Computed values

gadolinium titanate pyrochlore by r²SCAN -> highest magnetic moment on any atom 6.82 μ_B, saturation magnetic polarisation Js 0.00 T, E(lowest non-FM order) − E(FM) -3 meV per magnetic atom; vs measured: ordered moment = 1.9 μB (pyrochlore, for Gd, 0.25 K, less ordered Gd sublattice (1/4 of sites), 4-k model, neutron diffraction)
cubic K₃Sr (Pm-3m, no. 221) by r²SCAN, from the Fermi surface -> direction-averaged plasma frequency 4.06 eV
rhombohedral Sc₃Zr₅N₈ (R-3m, no. 166) by r²SCAN with the coupling to phonons -> r2SCAN Sommerfeld coefficient 16.34 mJ/(mol K²)
MoRu8 (I4/mmm) by r²SCAN -> r2SCAN resistivity of a square wire of width 8 nm at 300 K, including any spin-orbit correction 31.2 uOhm cm, electron transport relaxation time τtr at 300 K (Drude model, r2SCAN, incl. any SOC correction) 4.0 fs, phonon-limited resistivity at 77 K from the Ziman formula (r2SCAN, including any spin-orbit correction) 3.88 uOhm cm, r2SCAN plasma energy including any spin-orbit correction 6.92 eV, r2SCAN phonon-limited temperature coefficient of resistivity α at 300 K with any correction for spin-orbit coupling 0.361 % per K, resistivity anisotropy ρ_max/ρ_min (r2SCAN, with any spin-orbit correction) 1.08
orthorhombic Er₅Co₂Te₂ (Cmcm, no. 63) by r²SCAN+rVV10 -> enthalpy of formation -0.81 eV per atom
trigonal Sc₄SbTe₃ (P-3m1, no. 164), spin-orbit: if heavy by the Boltzmann equation for a metal (on r²SCAN's electron-phonon coupling, with PBEsol's spin-orbit correction) -> phonon-limited electrical resistivity at 300 K 44.85 uOhm cm, ρph(300 K) along the best-conducting direction (r2SCAN, SOC-corrected where applicable) 37.01 uOhm cm, resistivity anisotropy ρ_max/ρ_min (r2SCAN, with any spin-orbit correction) 2.10, electron MFP at 300 K (r²SCAN, incl. SOC correction if any) 5.9 nm, electron transport relaxation time τtr at 300 K (Drude model, r2SCAN, incl. any SOC correction) 14.2 fs, r2SCAN resistivity of a square wire of width 8 nm at 300 K, including any spin-orbit correction 54.0 uOhm cm
orthorhombic BaCaMgBi₂ (Cmc2₁, no. 36) by r²SCAN+rVV10 -> average volume per atom 34.6 A^3/atom
chalcopyrite AgInS2 (I-42d) by HSE06 with spin-orbit coupling where it matters, at 300 K -> m*_DOS,h (HSE06) 0.86 m_e
beta1-Cu₃Al by r²SCAN -> λ⟨ω²⟩ (r2SCAN) 111 meV², r2SCAN logarithmically averaged phonon energy ħω_log 12.1 meV
trigonal InGaTe (P3m1, no. 156) by the bands' velocities (r²SCAN, with PBEsol's spin-orbit correction) -> r2SCAN plasma energy including any spin-orbit correction 4.84 eV
tetragonal LiMg₂GaSe₄ (I-42m, no. 121) by r²SCAN+rVV10 -> net magnetic moment μ 0.00 Bohr magnetons per atom
ZrTi5N4 (C2/m) by r²SCAN -> volumetric mass density 5.39 g/cm^3, formation energy ΔEcp relative to the most competing phases 85 meV atom⁻¹, crystal binding energy relative to isolated atoms 6.41 eV per atom, density of states at the Fermi level 0.50 per eV per atom
Ca2HgZnS4 (I-4), (103) surface by r²SCAN (remark: may be polar) -> γ_surf 0.74 J/m²
stannite CuZn₂InSe₄ by r²SCAN -> net magnetic moment μ 0.00 Bohr magnetons per atom
V3Zn (Pm-3n) by r²SCAN, with independent particles -> film k at 248 nm 2.89, refractive index n of the film at 248 nm 1.49
monoclinic AlMoO₃ (P2₁/m, no. 11), temperature: 300 by HSE (remark: without scattering by spins) -> lattice thermal conductivity along the most conductive direction at 300 K from the Boltzmann transport equation with HSE06 31.56 W m⁻¹ K⁻¹, mean phonon thermal conductivity κph at 300 K for isotopically pure material (Boltzmann transport, HSE06) 22.33 W m⁻¹ K⁻¹, lattice thermal conductivity κa at 300 K (Boltzmann transport, HSE06 hybrid functional) 18.41 W m⁻¹ K⁻¹, κL along b at 300 K (BTE, HSE06) 31.56 W m⁻¹ K⁻¹, lattice thermal conductivity along the c axis at 300 K (BTE, HSE06) 14.10 W m⁻¹ K⁻¹
tetragonal CuGaSiSe₄ (I-4, no. 82) by HSE -> enthalpy of formation -0.58 eV per atom
orthorhombic LiNb₂O₅(1 3 0) (Cmcm, no. 63) by r²SCAN -> vacuum work function 3.15 eV
Dy2Sn2O7 (Fd-3m) by HSE -> lattice thermal conductivity along the most conductive direction at 300 K from the Boltzmann transport equation with HSE06 2.33 W m⁻¹ K⁻¹
orthorhombic ScInTe₃ (Cmc2₁, no. 36) by HSE06+D3 -> average volume per atom 29.9 A^3/atom
orthorhombic Sb₃AsS₆ (Pmc2₁, no. 26) by r²SCAN+rVV10 -> bulk modulus B 28 GPa
tetragonal Mg₂HgZn₂Se₅ (I-4m2, no. 119) by AMSET without the carriers' screening of phonons (r²SCAN's bands fitted to HSE06's, with spin-orbit coupling) -> AMSET electron drift mobility at T = 900 K 38 cm²/Vs, peak n-type thermoelectric power factor S²σ at 900 K from AMSET 2.7 μW/(cm K²), n-type Seebeck coefficient S (10¹⁹ cm⁻³, 900 K, AMSET) -215 μV K⁻¹, zT_max (n-type, 900 K, assumed κ_lat) 0.21, AMSET electron mobility along the second-best axis at 900 K 41 cm²/Vs, Fröhlich scattering rate for electrons in the pristine material at 900 K 227.5 per ps
triclinic Bi₃W₂SbO₁₂ (P1, no. 1) by r²SCAN -> average volume per atom 13.9 A^3/atom
orthorhombic LiPbCl₃ (Cmc2₁, no. 36) by HSE06+D3 -> calculated band gap 4.60 eV